Calculated properties

Compound, Space group, Case, Method, Remark, E_surf [J/m^2]
cubic Co2FeSi(110) slab, F-43m, -, DFT (r2SCAN), -, 2.07
rhombohedral Hf2TaW3(02-21) slab, R-3m, -, DFT (r2SCAN), -, 3.03
ScWCN, P63mc, (20-23) surface, DFT (r2SCAN), -, 2.84
Ti5Si3N, P63/mcm, (11-22) surface, DFT (r2SCAN), -, 2.10
monoclinic Al3F11(011) slab, P21/c, -, DFT (r2SCAN), -, 0.88
rhombohedral InGaSe3(10-17) slab, R3m, -, r²SCAN+rVV10, may be polar, 0.50
monoclinic Mg2SnSiN4(100) slab, Pc, -, DFT (r2SCAN), -, 1.92
orthorhombic CuSiB6(130) slab, Cmce, -, DFT (r2SCAN), -, 2.18
rhombohedral Ca7SnTe8F48(10-14) slab, R3m, -, DFT (r2SCAN), -, 0.19
cubic Ba2PdGeO6(211) slab, Fm-3m, -, r²SCAN+rVV10, -, 1.10
CuO2, Pnnm, (010) surface, r²SCAN+U+rVV10, -, 0.54
GdInBr6, C2, (111) surface, r²SCAN+rVV10, -, 0.24
delafossite CuCoO2(11-20) slab, R-3m, no spin, DFT (r2SCAN), -, 1.77
triclinic Li4Cu2SbAsS8(2-30) slab, P1, -, DFT (r2SCAN), perhaps lowered by a distortion, 0.29
monoclinic Na3Li4SrAg2Mg2Te8(10-1) slab, Pm, -, DFT (r2SCAN), -, 0.31
triclinic Ni16Pt15AuGe7Si24B(010) slab, P1, no spin, DFT (r2SCAN), -, 1.21
cubic Ag2Ta2O7(111) slab, Fd-3m, -, DFT (r2SCAN), -, 0.77
monoclinic Sc7Al9O24(130) slab, Cm, -, DFT (r2SCAN), -, 1.85
tetragonal SrSiP2(101) slab, I-42d, -, DFT (r2SCAN), -, 0.86
orthorhombic Cs3SbS4(101) slab, Pnma, -, r²SCAN+rVV10, -, 0.31
hexagonal Hg7Si12O24(10-12) slab, P6/mmm, -, DFT (r2SCAN), perhaps lowered by a distortion, 0.80
ScZr2V3N3, Pmmn, (001) surface, DFT (r2SCAN), -, 1.58
monoclinic BiIn2O3F3(131) slab, P21/c, another cut, DFT (r2SCAN), -, 0.61
CsLuAu2Sb2, P-3m1, "(0001) surface, another cut", DFT (r2SCAN), -, 0.53
orthorhombic Zr4Ge3Si5(101) slab, Amm2, -, DFT (r2SCAN), -, 1.30
orthorhombic Nb3I6F(010) slab, Cmce, -, r²SCAN+rVV10, -, 0.11
trigonal Bi3SeBr7(11-22) slab, P3m1, -, DFT (r2SCAN), perhaps lowered by a distortion, 0.15
Al3O4(OH), P-1, (010) surface, DFT (r2SCAN), -, 0.93
tetragonal Mg4Te3Se(103) slab, I-42m, -, r²SCAN+rVV10, -, 0.61
Mg7TeI12, R-3, (21-31) surface, r²SCAN+rVV10, -, 0.27
Ca2PbSnTe4, P4/mmm, (100) surface, r²SCAN+rVV10, -, 0.40
MgHgSi2P4, I-4, (102) surface, DFT (r2SCAN), -, 0.83